Simulation summary

With LAK on r²SCAN geometries, we obtain for an O atom (bonded to 1 In and 2 Ga; 3.25 Å from the defect) at an O vacancy (charge 0; the missing O was bonded to 1 In and 2 Ga; nearest metals In at 1.7 Å, Ga at 1.8 Å, Ga at 2.8 Å, Ga at 3.1 Å and In at 3.3 Å) in a-In-Ga-O (cation ratio In:Ga = 1:2) (remark: such values missed their lab check; a learned potential made the glass; includes a lasting rearrangement of the glass) a C_Q(¹⁷O) of 5.35 MHz.